r2SCAN+D3(BJ)-ATM gives orthorhombic Sc₃Cu(010) [Pnma, no. 62] (13.0-Å-thick slab) a WF of 3.21 eV.

r2SCAN gives the (100) surface of CuFeSb [P4/nmm] (3.8 Å film) a WF of 4.58 eV.

r2SCAN gives tetragonal U₂N₂Te(101) [I4/mmm, no. 139] (11.0-Å-thick slab) a WF of 2.43 eV.

PBEsol gives rhombohedral Ti₃W₄(0001) [R3̄m, no. 166] (12.7-Å-thick slab) a WF of 4.62 eV.

PBEsol gives monoclinic Ti₂Mo₃(100) [C2/m, no. 12] (19.0-Å-thick slab) a WF of 3.50 eV.

r2SCAN+D3(BJ)-ATM predicts that Ti₂ZnN MAX phase(101̄0) (12.9-Å-thick slab) has a WF of 3.95 eV.

r2SCAN predicts that orthorhombic Sc₅BiSe₄(001) [Immm, no. 71] (9.7-Å-thick slab) has a WF of 3.13 eV.

r2SCAN predicts that the (001) surface of MgTi4N5 [Immm] (7.5 Å film) has a WF of 3.12 eV.

optB88-vdW gives hexagonal CrRh₅(101̄0) [P6̄2m, no. 189] (4.0-Å-thick slab) a WF of 4.33 eV.

HSE06 predicts that monoclinic NiSn₆Bi(110) [C2/m, no. 12] (17.1-Å-thick slab) has a WF of 4.22 eV.

HSE06 predicts that orthorhombic LaYPd₂In₄(010) [Amm2, no. 38] (4.6-Å-thick slab) has a WF of 3.86 eV.

r2SCAN predicts that orthorhombic Sc₅Si₂Te₂(110) [Cmce, no. 64] (12.9-Å-thick slab) has a WF of 3.84 eV.